Crystal; Symmetry; System; Method; Remark; Theoretical bandgap energy [eV]
TaWO4; Pmn21; (100) slab, film thickness 5.5 Å; HSE06; -; 0.99
Y4CBiSb; Cmcm; -; HSEsol+SOC; -; 0.00
IrPt3; P4/nmm; (100) slab, film thickness 8.2 Å; HSEsol; -; 0.00
BaZn2AlSn; I4mm; -; HSE12+SOC; -; 0.00
Ba2CdAsBi; Cmc21; (100) slab, film thickness 9.4 Å; SCAN; -; 0.46
PbZrF6 (lead hexafluorozirconate); Cmme; (110) slab, film thickness 9.3 Å; PBEsol; -; 5.27
AlPS4 (aluminium thiophosphate); C2/m; isolated sheet, 1-layer slab; HSE06+D3; -; 3.39
Ta3V3Nb; R-3; -; r²SCAN; -; 0.00
SrMgPd4Sn2; R-3m; (11-20) slab, film thickness 9.0 Å; rev-vdW-DF2; -; 0.00
AgAl; C2/m; -; HSE06; -; 0.00
Cu6InSn; P-6m2; (11-20) slab, film thickness 5.4 Å; HSE06; -; 0.00
GaSF; Pnnm; isolated sheet, 3 monolayers; HSE06+D3; -; 4.85
In3Al2SbAs4; Cm; -; HSE06; -; 0.84
BeCdHgTe3; Cm; -; GLLB-SC; -; 1.35
PtAg2; P-3m1; (10-11) slab, film thickness 4.6 Å; HSE06; -; 0.00
Tl2ReCl2Br4; C2/m; (110) slab, film thickness 5.7 Å; HISS; not the ground state; 3.21